Simulation summary

Crystal; Case; Functional; Remark; Energy difference between polarization states (up minus down) [J m⁻²]
short-circuited RuAl(110)/Hf0.5Zr0.5O2(001)/RuAl(110) capacitor with a ferroelectric Pca2_1 film; 8 cation planes thick, ordered alloy, CsCl-type RuAl strained to fit the film, abrupt single-domain model, polarization counted from cubic fluorite, with 1/2 N added for each outermost cation at its top interface; spin-polarized r2SCAN+rVV10 on geometries relaxed without spin; not checked against measurements; -0.25
metal-ferroelectric-metal stack of (111)-oriented Pca2_1 Hf0.5Zr0.5O2 and Rh(111) electrodes at zero bias; 6 cation planes thick, ordered alloy, fcc Rh strained to fit the film, abrupt single-domain model, polarization counted from cubic fluorite, with 1/2 O removed for each outermost cation at its top interface; PBEsol with a finer k-mesh on r2SCAN+rVV10 geometries; not checked against measurements; -0.03
a shorted capacitor of polar (Pca21) Hf0.5Zr0.5O2 (001) between Ta-ended TaN(111) electrodes; 8 cation planes thick, ordered alloy, rock-salt TaN strained to fit the film, abrupt single-domain model, polarization counted from cubic fluorite, with 1/2 O removed and 1/2 N added for each outermost cation at its top interface; spin-polarized r2SCAN+rVV10 on geometries relaxed without spin; "not checked against measurements; an electrode reconstructed"; 0.82
(001)-oriented polar orthorhombic Hf0.5Zr0.5O2 (space group Pca2_1) between short-circuited (110)-oriented molybdenum electrodes; 8 cation planes thick, ordered alloy, bcc Mo strained to fit the film, abrupt single-domain model, polarization counted from cubic fluorite, with Mo in place of all the outermost cations and 1 O added for each outermost cation at its top interface; RPBE on r2SCAN+rVV10 geometries; "not checked against measurements; an energy is sensitive to spin"; -0.89